First-principles data

Calculations on a neutral Mn vacancy (site 2 of 3) in orthorhombic Mn₅Al (Cmmm, no. 65) (Mn-rich limit, 36-atom supercell) with DFT-PBEsol (remark: doubtful) yield an E_f of 1.7 eV.

Calculations on a neutral Hf vacancy (8-fold site) in Hf5Ga3 (P63/mcm) (32-atom cell, Ga-rich) with DFT-PBEsol yield an E_f of 2.0 eV.

With r2SCAN+D3(BJ), we obtain for neutral Ir on the Hf site (14-fold site) in trigonal Hf₆IrSb₂ (P31m, no. 157) (27-atom cell, chemical potentials of the pure elements) an E_f of 1.2 eV.

Calculations on a neutral Se interstitial in orthorhombic WMoSe₃Te (Pmm2, no. 25) (24-atom cell, chemical potentials of the pure elements) with r2SCAN+rVV10 (remark: doubtful: the cells may differ in a second way, such as a distortion that only some of them made, so their differences needn't come from the stated change) yield an E_f of 2.8 eV.